Simulation summary

harmonic transition-state theory on RPBE//rev-vdW-DF2 predicts that the elementary step *AlI → *Al + *I on Mo(111) (remark: the saddle is mainly another motion than the bond's breaking) has a log10 k$_{fwd}$ (s⁻¹) at 200 °C of 11.3, a log10 k$_{fwd}$ (s⁻¹) at 300 °C of 11.4, a log10 k$_{fwd}$ (s⁻¹) at 400 °C of 11.5, a log₁₀(k_−1/s⁻¹), reverse step, per site with θ = 1 for each reacting adsorbate, T = 300 °C of 6.6 and a reactive sticking coefficient at 300 °C (log10) of 0.0. harmonic transition-state theory on r2SCAN+rVV10//rev-vdW-DF2 predicts that the reaction Ru(chd)(CO)3* → Ru(cyclo[CH2CHCHCHCHCH])(CO)3* + H* on Ru(0001) precovered with 1.3 chd per nm² (1.59 nm² cell, chd: 1,3-cyclohexadiene) (remark: the same calculation in rev-vdW-DF2 missed its lab check on clean surfaces' barriers; the search may have missed a lower arrangement of the layer; may be too fast, as any rise to the separated fragments isn't counted) has a log10 k$_{fwd}$ (s⁻¹) at 200 °C of 8.8, a log10 k$_{fwd}$ (s⁻¹) at 300 °C of 9.8, a log10 k$_{fwd}$ (s⁻¹) at 400 °C of 10.5 and a log10 of the unblocked reaction probability per gas-surface encounter at 300 °C (no blocking by the layer) of 0.0. harmonic transition-state theory on r2SCAN+rVV10//rev-vdW-DF2 gives CCC* → C2* + C* on Rh(211) (remark: the same calculation in rev-vdW-DF2 missed its lab check on barriers; the slab's lower magnetic state isn't used) a log10 k$_{fwd}$ (s⁻¹) at 200 °C of 2.2, a log10 k$_{fwd}$ (s⁻¹) at 300 °C of 4.1, a log10 k$_{fwd}$ (s⁻¹) at 400 °C of 5.4 and a log₁₀(k_−1/s⁻¹), reverse step, per site with θ = 1 for each reacting adsorbate, T = 300 °C of -6.1. harmonic transition-state theory on RPBE//rev-vdW-DF2 gives the dissociation step *CH$_{3}$OH → *CH$_{3}$ + *OH on F/Ir(111) with 13.6 F atoms per nm² already on the surface (1.03 nm² of surface per periodic cell) (remark: only an estimate, as no saddle converged) a log10 k$_{fwd}$ (s⁻¹) at 200 °C of -3.6, a log10 k$_{fwd}$ (s⁻¹) at 300 °C of -0.8, a log10 k$_{fwd}$ (s⁻¹) at 400 °C of 1.2 and a log₁₀(k_−1/s⁻¹), reverse step, per site with θ = 1 for each reacting adsorbate, T = 300 °C of 6.9.